With DFT (LDA), we obtain for L10 TaIr (uniaxial [100] strain of +1%) (remark: without LO-TO splitting) an ω_max(Γ) of 185 cm-1.
With DFT-PBEsol, we obtain for tetragonal AgIn5S4Se4 (P-42m) (remark: doubtful: the gap is so narrow that the bands may be inverted) a me* of 0.10 m₀.
With DFT-r2SCAN, we obtain for monoclinic HfSnO4 (P2_1/m) (remark: without LO-TO splitting) an ω_max(Γ) of 707 cm-1.
Calculations on hexagonal CsBeP (P6_3/mmc) with DFT-PBEsol yield an incompressibility of 45 GPa.
With DD-RSH-CAM, we obtain for orthorhombic B3NP2 (Imm2) (under uniaxial strain of +3.6% in the [001] direction, other dimensions fixed) a calculated minimum direct band gap of 2.070 eV.
With PET-MAD-S 1.6 (machine-learned potential), we obtain for tetragonal ScZr2Al (I4/mmm) (remark: without LO-TO splitting) an ω_max(Γ) of 255 cm-1.
With DFT-HSE06, we obtain for orthorhombic Cs3TaO2S2 (Imm2) (2 GPa) a calculated bandgap of 4.40 eV.
Calculations on cubic NbRu2Al (Fm-3m) with r2SCAN-L yield an electronic DOS in a window of about ±0.2 eV centered on the Fermi energy of 0.058 states/eV per atom.